Calculated properties

formula; symmetry; system; theory; surface energy σ [J/m2]
Pt3AuZn4(110) slab; P4/mmm; thickness t = 10.1 Å; GGA-PBEsol; 1.68